Compound & Symmetry & System & Theory & Longest Mg–neighbour distance in the first coordination sphere [angstrom] & Lattice strain perpendicular to the (001) planes [%] \\
\hline
MgCa₄Te₅ & Immm, #71 & -1% biaxial strain in the (001) plane & r2SCAN & 3.133 & 0.636 \\
ordered Mg₀.₇₅Zn₀.₂₅O & Cmmm, #65 & +3.6% biaxial strain in the (001) plane & r2SCAN & 2.184 & -1.617 \\